[PBEsol] Cu at the Σ19 (116)[1-10] symmetric tilt grain boundary in bcc Mo, area per solute atom of 0.61 nm² (remark: the same calculation in r2SCAN missed its lab check): min E_seg vs. substitutional solute in bulk Mo (E_seg < 0: segregation favored) = -1.33 eV
[r2SCAN] Al at the Mo(110)/TiN(111) coincidence interface with N-terminated TiN, 0.98 nm² of interface per solute atom, surface cell ratio 14:13, relative rotation 0.8°, residual TiN strain 0.2% / -2.7% (remark: not checked against measurements; an idealized interface, with no sites tried inside the TiN): min E_seg vs. substitutional solute in bulk Mo (E_seg < 0: segregation favored) = -0.14 eV